Formula & Space group & Method & Result \\
\hline
CuAg6Zn5 & Immm & r²SCAN & copper 3d occupation number per atom 9.8; EF-referenced center of mass of the occupied Cu 3d partial DOS -2.66 eV; silver 4d occupation number per atom 9.9; EF-referenced center of mass of the occupied Ag 4d partial DOS -5.36 eV; zinc 3d occupation number per atom 10; EF-referenced center of mass of the occupied Zn 3d partial DOS -7.81 eV \\
TcI3Cl & C2/m & r2SCAN+rVV10 & technetium 4d occupation number per atom 5.6; barycentre of the filled part of the Tc 4d band referenced to the valence band edge Ev -3.06 eV; iodine 5p occupation number per atom 5.1; barycentre of the filled part of the I 5p band referenced to the valence band edge Ev -2.27 eV; chlorine 3p occupation number per atom 5.4; barycentre of the filled part of the Cl 3p band referenced to the valence band edge Ev -2.64 eV \\